{"compound": "N dangling bond (backed by two Si) near the interface of Si3N4 on the polar faces of Al0.25Ga0.75N", "system": "2.4 Å into the amorphous Si3N4 from interface 2, the N face, (000-1), of Al0.25Ga0.75N against Si3N4, total charge 0, reaction: N-H + H′2 → N-H′ + HH′", "method": "r²SCAN", "remark": "one path at one site in one model; an end point may not be fully relaxed; not checked against measurements", "IS energy vs. isolated neutral passivated site + H2(g) [eV]": 0.35}